Calculated properties

The initial uptake of triisobutylaluminium with no inhibitor on bare Cu(111) as against amorphous SiO₂ with 4.1 × 10¹⁴ OH/cm² (precursor at 10 Pa) was studied in transition-state theory on rev-vdW-DF2//r²SCAN+rVV10 (no better than guessing on published processes) (remark: this method missed its lab check on sticking probabilities; first steps on ideal surfaces, not a film's selectivity; one patch of a glass that a learned potential made; the slab has a lower form; this approach missed its lab check on selectivity; uptake on Cu(111) may be too high), where its log10(R_Cu(111)/R_SiO₂) for uptake at 150 °C equals 0.0 and its log10(R_Cu(111)/R_SiO₂) for uptake at 250 °C equals -0.5.